{"compound": "Cl substituting for Al at the Σ5 (310)[001] symmetric tilt grain boundary in CsCl-type RuAl", "system": "1.18 solute atoms per nm²", "method": "DFT-r2SCAN", "remark": "not checked against measurements", "segregation energy at the most favourable site relative to the corresponding bulk RuAl site, negative if bound [eV]": -1.83}